First-principles data

Task: estimate the PET-MAD-S 1.6 (machine-learned potential) result for YScSe [P4/nmm] (on the lattice of YScTe).
Answer: elastic constant C44 30.48 GPa, Poisson's ratio (Hill average) 0.304, longitudinal speed of sound in a polycrystal 3.983 km/s, transverse speed of sound in a polycrystal 2.113 km/s and elastic Debye temperature 239.9 K

Task: estimate the DFT-PBEsol result for cubic Ge1 N1 Sc3 [Pm-3m] (P = 12 GPa).
Answer: volume 14.8 Å³ per atom

Task: estimate the HSE06+BSE result for tetragonal Nb1 O8 V1 Y2 [I-4m2].
Answer: binding energy of the lowest direct exciton 1.575 eV, energy of the lowest bright exciton 3.906 eV and refractive index at 589 nm with excitons 2.063

Q: What does r²SCAN+SOC give for RuGa2 [P4/mmm]?
A: The density of states within about 0.4 eV of the Fermi level is 0.364 states/eV per atom.

Q: What does N12 give for LuNbO4 [I41/amd]?
A: The volume is 13.8 Å³ per atom.

Q: What does GW (G₀W₀@r²SCAN) give for C4H10F4SiS2 [P21/c] (on the lattice of C4H10F4GeS2)?
A: The computed band gap is 8.52 eV.

Task: estimate the MACE-MPA-0 (machine-learned potential) result for orthorhombic Co3 Hg1 Zn2 Zr3 [Ama2] (Pm-ordered, unlike-pair fraction 67%).
Answer: bulk modulus 129 GPa

Task: estimate the WC result for hexagonal Mo1 N2 Ti1 [P63/mmc] (under +2.25% shear between [1-100] and [0001]).
Answer: computed band gap 0.00 eV

Task: estimate the DFT (r2SCAN) result for GeSSe [P2] (remark: doubtful: it includes the strain energy of another functional's geometry).
Answer: formation energy -0.30 eV per atom

Q: What does DD-r²SCANH give for triclinic C5H9NO6S [P-1]?
A: The computed band gap is 6.79 eV.

Task: estimate the DFT-PBEsol result for orthorhombic niobium monocarbide [Immm] (remark: doubtful: the cell isn't fully relaxed).
Answer: bulk modulus 322 GPa
When NbC (Fm-3m) is measured, the bulk modulus is 296 GPa.

Q: What does TASK give for 2H-SnS2 [P-3m1] (+2.4% shear strain between [1-100] and [11-20]) (remark: doubtful)?
A: The hole mass (harmonic mean over directions) is 1.700 m_e.

Task: estimate the vdW-DF2 result for cubic Ca1 O1 Sr3 [Pm-3m].
Answer: volume 34.1 Å³ per atom

Task: estimate the DFT (LDA) result for trigonal Cl6 Hf2 Na1 [P-31m].
Answer: density of states within about 0.2 eV of the Fermi level 0.773 states/eV per atom

Q: What does M06-SX give for trigonal Nb3 Si2 Sn2 Ti1 [P-3m1] (P-3m1-ordered, unlike-pair fraction 5%)?
A: The density of states within about 0.4 eV of the Fermi level is 0.334 states/eV per atom.

Q: What does DFT-PBEsol give for monoclinic Au4 Ge4 La3 Y1 [C2/m]?
A: The formation energy is -0.89 eV per atom.